| Formula | Space group | Case | Functional | Remark | Specific surface energy [J/m^2] |
|---|---|---|---|---|---|
| Sr4Sb2N(100) | #139 | slab thickness = 12.6 Å | SCAN+rVV10 | doubtful: it includes the strain energy of another functional's geometry | 0.75 |
| BiAgSrBa(110) | #216 | slab thickness = 11.5 Å | HSE | - | 0.45 |
| ScNaCs2H6(110) | #225 | slab thickness = 12.5 Å | PET-MAD-S 1.6 (machine-learned potential) | - | 0.40 |
| IrCs2ClBr5(100) | #107 | slab thickness = 11.0 Å | BEEF-vdW | doubtful: it includes the strain energy of another functional's geometry | 0.17 |